crystal  symmetry  theory  enthalpy of formation [eV atom⁻¹]
SrMg₆Zn₄  P-6m2, hexagonal  vdW-DF-C09  -0.1